MnNbTe5 (P2_1/m) by r2SCAN+rVV10 → Bader partial charge averaged over Mn sites 0.90 e, Bader partial charge averaged over Nb sites 1.28 e, Bader partial charge averaged over Te sites -0.44 e
Na2LiY3Se6 (C2/m) by r2SCAN+rVV10 → average volume per atom 24 Å3/atom
Tl3SeBr (C2/m) by r2SCAN+rVV10 → ΔE_f -0.6 eV per atom
Na2CaHf3O8 (R3m) by r²SCAN → electron band mass 1.20 mₑ
CePdSb2 (P4/nmm) by r²SCAN → resistivity–mean free path product along the worst axis 60.4 ×10⁻¹⁶ Ω m²
Hf2Al6Ge (C2/m) by r²SCAN → real dielectric function ε_1(633 nm) -2.4, imaginary dielectric function ε_2(633 nm) 32
Rb3U3NpS8 (R-3m) by r2SCAN+rVV10 → D(E_F) with spin-orbit interaction 0.49 per eV per atom
CaYAlO4 (I4mm) by r²SCAN → theoretical band gap E_g 4.1 eV
CuAuAl2 (Pmm2) by r²SCAN → second-order elastic constant C44 66.8 GPa, second-order elastic constant C55 49.2 GPa, second-order elastic constant C66 51.0 GPa
MgVF6 (P-1) by r2SCAN+U → ΔE_f -3.3 eV per atom
Co2PdPt2 (C2/m) by r²SCAN → average volume per atom 14 Å3/atom
Li3In(AsO4)2 (C2/m) by r²SCAN → hole effective mass along b 1.0 mₑ, hole effective mass m_h* at 4° from [100] 10 mₑ, hole mass 4° off the ab-plane normal 34 mₑ
NaBi2IrO6 (P2_1/c) by r²SCAN → m_e* (4° from a*) 1.6 mₑ, electron effective mass along the b axis 2.0 mₑ, electron effective mass in a direction tilted 4 degrees from the c axis 4.1 mₑ
IrPt2Al3 (P4/mmm) by r²SCAN → interband ε_2 at 3 eV 9.9, interband ε_2 at 5 eV 6.5
AgVF6 (R-3m) by r2SCAN shifted to the HSE06 gap → index of refraction at 589 nm for light polarized perpendicular to the c-axis 2.03, index of refraction along c at a wavelength of 589 nm 2.05
Sr3Ag2O5 (Immm) by r²SCAN → ΔE_f -1.9 eV per atom
Li2SrCu2Sb2 (R-3m) by r²SCAN → ΔE_f -0.6 eV per atom
C7H17NO2Si (P2_1) by r2SCAN+rVV10 → number of electrons in occupied 2p states per C atom 3.2, occupied C 2p band centre relative to the VBM -3.78 eV, number of electrons in occupied 2p states per O atom 4.7, occupied O 2p band centre relative to the VBM -2.48 eV
C11H12O5N2 (P1) by r2SCAN+rVV10 → hole mass 9° off the ab-plane normal 6.0 mₑ, hole effective mass at 6° from the b axis 12 mₑ, m_h* (6° from a*) 17 mₑ
MgAl4O7 (C2/c) by HSE → theoretical band gap E_g 6.2 eV
Y12Ni6P (Im-3) by r²SCAN → σ_abs/V for a small spherical nanoparticle in water at λ = 400–700 nm 15 μm²/μm³, σ_abs/V for a small spherical nanoparticle in water at λ = 700–1350 nm 6.2 μm²/μm³
Mn4Ni15In (P4/mmm) by r²SCAN → number of electrons in occupied 5p states per In atom 2.6, occupied In 5p band centre relative to E_F -4.13 eV
Ag2Mg2AsO6 (C2/m) by r²SCAN → net magnetization 0.073 T, P(E_F) -15 %
MgNi2Sn (P63/mmc) by r²SCAN → Bader partial charge averaged over Mg sites 1.58 e, Bader partial charge averaged over Ni sites -0.76 e, Bader partial charge averaged over Sn sites -0.06 e
Ba2GeO2S2 (P21/m) by r2SCAN shifted to the HSE06 gap → refractive index n along [010] at λ = 589 nm 2.01, index of refraction at 589 nm approximately perpendicular to the bc-plane 2.06, refractive index at 589 nm at 5° to the c axis 2.17
LaIrAsO (P4/nmm) by r²SCAN → CIELAB lightness L* 67, colour parameter a* -8, CIELAB yellow-blue coordinate b* -1, chroma in the CIE L*a*b* colour space 8
Cs2HfSeS2 (Cmcm) by r2SCAN+rVV10 shifted to the HSE06 gap → direct-transition absorption onset at α = 1 × 10⁴ cm⁻¹ 2.84 eV, theoretical energy difference ΔE (absorption onset minus band gap) 0.05 eV, direct-transition absorption onset at α = 10 × 10⁴ cm⁻¹ 3.06 eV, direct absorption coefficient at 589 nm 0.00 per μm, ideal solar cell efficiency for a 0.5 μm thick absorber with direct absorption only 6.5 %
Pt3SnBi2 (Cmcm) by r²SCAN → interband ε_2 at 3 eV 9.9, interband ε_2 at 5 eV 7.3
La3PtNTe (P21/m) by r2SCAN+rVV10 → La 5d PDOS at E_F (states/eV/La atom) 0.35, La 4f PDOS at E_F (states/eV/La atom) 0.030, Pt 5d PDOS at E_F (states/eV/Pt atom) 0.042, N 2p PDOS at E_F (states/eV/N atom) 0.030, Te 5s PDOS at E_F (states/eV/Te atom) 0.007, Te 5p PDOS at E_F (states/eV/Te atom) 0.078
C13H22N2O (P-1) by r2SCAN + spin-orbit coupling → energy separation of the spin-split valence bands 0.00 meV, coefficient α of the SOC-induced valence-band spin splitting 0.00 eV Å, conduction band spin-splitting energy 0.00 meV, spin-splitting parameter α of the conduction band 0.00 eV Å
C12H12N2Te2 (P-1) by r2SCAN+rVV10 → Bader partial charge averaged over C sites 0.12 e, Bader partial charge averaged over H sites 0.05 e, Bader partial charge averaged over N sites -1.32 e, Bader partial charge averaged over Te sites 0.35 e
TiV (P4/nmm) by r²SCAN → Drude plasma frequency 3.82 eV, rms band velocity at the Fermi level 2.43 ×10⁵ m/s, ρλ 9.28 ×10⁻¹⁶ Ω m², smallest principal plasma frequency 3.71 eV, maximum Drude plasma frequency 3.86 eV, figure of merit ρλ along the optimal transport axis 8.75 ×10⁻¹⁶ Ω m²